[r2SCAN+rVV10] bulk ZrF4 [C2/c], etch reaction ZrF4(s) + H(Me2amd)(g) → ZrF3(Me2amd)(g) + HF(g) (Me2amd = N,N'-dimethylacetamidinate): ΔE_rxn per atom removed (overall reaction) = 2.89 eV
[ωB97M-V//ωB97X-D3(BJ)] electron-induced loss of a singly charged hydrogen cation from gas-phase AlHI leaving neutral AlI and 2 free electrons (remark: not checked against measurements): thermochemical threshold at 0 K = 14.87 eV
[HSE] IGZO [P2/m], Ga self-interstitial, Ga and Zn ordered in rows, charge +2, spin 1/2, about Cs symmetry, nucleus: O with 1 Ga at 2.00 Å and 3 In at 2.12 to 2.21 Å, 2.12 Å from the atom with the most spin (remark: this charge is never the stable one): smallest-magnitude principal value of the ¹⁷O hyperfine tensor = -53.1 MHz, oxygen-17 hyperfine interaction tensor eigenvalue with the middle absolute value = -53.4 MHz, ¹⁷O A-tensor eigenvalue of largest magnitude = -83.7 MHz, core-polarization contribution to the ¹⁷O isotropic hyperfine coupling constant = 7.50 MHz
[optB88-vdW//r2SCAN+rVV10] amorphous SiO2 with 4.1 OH per nm², tetrakis(tert-butoxo)hafnium adsorbed on a full inhibitor layer of butylphosphonic acid (bound by BuPO3H2 + OH* → PC4H10O3* + H2O; 3.4 per nm²), less one molecule per cell,, 1.45 nm² cell (remark: not checked against measurements; one patch of a glass that a learned potential made; the slab has a lower form): E_ads of the molecule (negative = bound) = -1.73 eV
[PBE0-D3(BJ) on r2SCAN+rVV10 geometries] non-crystalline Si2N2O, reaction Si-O + HF → Si-F + H-O of one molecule with one Si-O bond, at one Si–O–Si linkage of 120°, 1.63 Å breaking bond selected for a low-energy saddle point, target Si bonded to 3 O and 1 N, leaving O to 2 Si (remark: a learned potential made the glass): calculated zone-centre energy gap of the cell prior to the molecule's arrival = 5.91 eV, calculated HOMO–LUMO gap of the reactant-complex cell at Γ = 5.92 eV
[a collision-limit estimate on CCSD(T)//PBE0-D3(BJ)] gas-phase reaction [CaBr2]2 → 2 CaBr2 (remark: not checked against measurements): upper bound on log10(k∞/s⁻¹) at 200 °C = -5.5, upper bound on log10(k∞/s⁻¹) at 300 °C = -1.5, upper bound on log10(k∞/s⁻¹) at 400 °C = 1.3
[LAK ΔSCF on r2SCAN geometries] non-crystalline In-Zn oxide of metal composition In:Zn = 1:3, O atom (neighbours Zn at 1.84 Å (which has 4 O), Zn at 1.84 Å (4 O), In at 2.11 Å (4 O); H at 2.26 Å; 2.26 Å from the defect) at an O vacancy holding one H (charge -1; as H on metal; the missing O was bonded to 1 In and 3 Zn; nearest metals In at 1.4 Å, Zn at 1.8 Å, Zn at 2.1 Å, Zn at 2.7 Å and Zn at 3.3 Å) (remark: not checked against measurements; a learned potential made the glass; it may ionize in a larger cell; metals trap two of the electrons, and in HSE06 such forms are almost never as stable as charge +1; without the cell's charged background, about 0.2 eV higher per unit of positive charge): O 1s core-level binding energy shift relative to the O average in the defect-free film = -1.21 eV
[PBEsol on rescaled r2SCAN geometries] TiSi2 [Cmcm], free-standing 0.55 nm diameter [001] nanowire, 6 atoms per repeat, as Ti2Si4: g(EF), electronic density of states per atom at the Fermi level = 0.584 states/(eV atom)
[HSE] F on O's site in a stack of amorphous SiO2 between W(110) electrodes with 1.8 more O per nm², 3.0 Å from the electrode's outer plane at interface 1, at a site bonded to 1 Si + 2 W, 8.8×10¹³ per cm² (remark: one site in one model; the defect moves or rebonds away from this site): defect-induced gain in Bader electrons of the electrode = 0.59, charge state of the F atom by Bader charge partitioning = -0.89 e
[r2SCAN ΔSCF on HSE06 geometries] HfO2/SiO2/strained-Si0.75Ge0.25(001) stack (Si in-plane lattice parameter), O atom (bonded to 1 P at 1.63 Å and 1 Si at 1.64 Å with an angle of 151°; bonded to the added P; at the Si0.75Ge0.25/SiO2 interface at the channel's lower face) at a Si dangling bond (backed by two Ge and one O) with P in place of the Si (charge 0; 0.3 Å into the Si0.75Ge0.25 from the Si0.75Ge0.25/SiO2 interface at the channel's lower face) in a stack (remark: atoms' shifts narrowly missed their lab check; one small model of the interface; the alloy is an ordered stand-in): EB(O 1s) − mean EB(O 1s, interior of defect-free a-SiO2 on the upper channel face) = -1.01 eV
[r2SCAN+rVV10] polar orthorhombic (Pca21) Hf0.5Zr0.5O2 with Gd on 12.5% of the cation sites, Si on 6.25% of the cation sites and compensating vacancies on 3.12% of the O sites, stress-free, one quasi-random Hf13Zr13Gd4Si2O62 cell, uniform polarization reversal through the tetragonal structure (remark: not checked against measurements; a more distorted form of the stress-free polar phase is lower; the tetragonal structure is distorted; the reversed state isn't stable): activation energy to reach the tetragonal phase = 2.6 meV per formula unit
[ωB97M-V/SMD//B3LYP-D4 with 12 explicit outer waters] aqueous-phase ligand exchange equilibrium [Ga(NH3)5(H2O)]³⁺ + NH3 ⇄ [Ga(NH3)6]³⁺ + H2O (remark: this method missed its lab check; the method's mean absolute error on like measurements is 1.8 log units): decadic logarithm of the complexation constant at 25 °C = 3.0, ΔG°_rxn(25 °C) = -17.1 kJ/mol